Simulation summary

r2SCAN+rVV10 run on bare Mo(110), reaction Ta(NtBu)(NMe2)3 → Ta(NMe2)3* + NtBu* (Ta(NtBu)(NMe2)3 = (tert-butylimido)tris(dimethylamido)tantalum), 1.12 nm² cell (remark: crowded by its periodic images) finished: Bader charge of the reacting Mo atom at the transition state = 0.21 e, Bader charge of the reacting Ta atom at the transition state = 1.57 e, Bader charge of the reacting N atom at the transition state = -1.27 e
r2SCAN+rVV10 run on clean (110) surface of tungsten, reaction MoO2Cl2 → MoOCl2* + O* at a full inhibitor layer of butanal (bound by butanal → C4H7O* + ½ H2; 4.0 per nm²), cell footprint 1.48 nm² (remark: the inhibitors move aside, over an unknown barrier) finished: Bader charge of the reacting Mo atom at the transition state = 1.72 e, Bader charge of the reacting O atom at the transition state = -1.18 e
r2SCAN+rVV10 run on amorphous SiO2 with 4.1 OH per nm², carrying the product of O-H* + Mo(PhEt)2 → O-Mo(PhEt)(PhEt·H)*, reaction Mo(PhEt)(PhEt·H)* + H2 → Mo(PhEt·H)(H2)* + PhEt (with the co-reactant's H-H bond parted), cell footprint 1.45 nm² (remark: one patch of a glass that a learned potential made; the precursor's own reaction is doubtful; the slab has a lower form) finished: Bader charge of the reacting Mo atom at the transition state = 1.43 e